Simulation summary

Cd2 Hg2 S1 Se3 (P3m1)
functional: PBEsol
VRH shear modulus G: 14.49 GPa
Young's modulus E in the Hill approximation: 39.85 GPa
C11: 73.48 GPa
C12: 46.26 GPa
C13: 39.08 GPa
C33: 84.44 GPa